DFT results

BaRuSbO$_6$ [#149] / r2SCAN meta-GGA / specific heat at constant volume at 298 K 0.372 J g⁻¹ K⁻¹
Y$_2$Ni$_2$O$_7$ [#227] / r2SCAN+U and r2SCAN / position of the strongest Raman peak 633 cm^-1 / percent of the area under the Raman spectrum due to the strongest band 39 / scattering efficiency of the strongest Raman line 3900 ×10⁻⁹ per cm per sr / Raman scattering efficiency integrated over the whole spectrum 9900 ×10⁻⁹ per cm per sr / average electronic dielectric constant 10.54
Nb$_3$Si [#82] / r2SCAN meta-GGA / one-dimensional rms displacement of Nb atoms at 0 K 0.035 Å / one-dimensional rms displacement of Si atoms at 0 K 0.046 Å
NaZnHSe [#166], temperature: 300 K / r2SCAN meta-GGA / lattice contribution to the thermal conductivity along a within one grain of size 100 nm 1.9 W/(m·K) / grain-interior phonon thermal conductivity parallel to b at 100 nm grain size 1.9 W/(m·K) / lattice thermal conductivity along the c axis within a single 100 nm grain 0.77 W/(m·K)